bare W(110) surface relative to amorphous SiO2 with 4.1 OH nm⁻², initial uptake of (cyclopentadienyl)tris(dimethylamido)hafnium after the inhibitor acetylacetone (enol) (100 Pa; a layer with a one-molecule gap in each cell wherever it stays), P_prec = 10 Pa | transition-state theory on r2SCAN+rVV10 (no better than guessing on published processes) (remark: this method missed its lab check on sticking probabilities; first steps on ideal surfaces, not a film's selectivity; one patch of a glass that a learned potential made; the slab has a lower form; this approach missed its lab check on selectivity; uptake on W(110) may be too high) | base-10 logarithm of the uptake rate on W(110) relative to SiO2 at 150 °C: 0.0 | base-10 logarithm of the uptake rate on W(110) relative to SiO2 at 250 °C: -0.4 | base-10 logarithm of the uptake rate on W(110) relative to SiO2 at 350 °C: -1.9